Computed values

CrCs$_{10}$FN$_{15}$O$_{5}$ (space group P1, No. 1), ($\bar{1}$21) surface, spin-paired calculation
functional: r²SCAN+rVV10
remark: perhaps lowered by a distortion
specific surface energy: 0.25 J m-2

BCuSSe (space group I2$_{1}$2$_{1}$2$_{1}$, No. 24)
functional: HSE
calculated smallest valence-to-conduction band separation at the same k-point: 2.59 eV